First-principles data

| Formula | Symmetry | Functional | a-axis length [Å] | c-axis length [Å] | Crystal density [g/cm³] | Average nearest-neighbor distance ⟨dNN⟩ [Å] |
|---|---|---|---|---|---|---|
| rhombohedral Pd4ZnO8 | R-3m | DFT (r2SCAN) | 6.159 | 14.80 | 6.343 | 2.042 |